DFT results

Formula & System & Functional & Remark & Result \\
\hline
am-Al2O3 with a surface F concentration of 7.2 at./nm² & surface Al atom (bonded to 3 O and F, and to F of the adsorbate; 3.2 Å below the adsorbate-free surface's top heavy atom) beside reacted XeF2 (split into Xe (with no bond to the surface) and 2 × F (on Al)), 0.90 nm⁻² coverage & r²SCAN on r²SCAN+rVV10 geometries & one small patch, and a learned potential made the glass; the surface is metastable, as it has a lower form; other products may be lower & ground-state QTAIM charge of Al 2.52 e; net Bader charge of the core-ionized aluminum atom, core-hole charge included 3.04 e \\
wurtzite AlN & O interstitial, charge 0, atom: Al with 1 O at 1.73 Å and 3 N at 1.86 to 1.88 Å, 1.7 Å from the defect & DFT-r2SCAN & - & Al Bader charge q (ground state) 2.42 e; change in Al Bader charge relative to the perfect crystal 0.02 e \\